Simulation summary

At the PET-OMAD-S (machine-learned potential) level, gallium on the tin site in SnGe₆Si (P3m1) (1 in 4) shows a substitutional energy of -0.25 eV.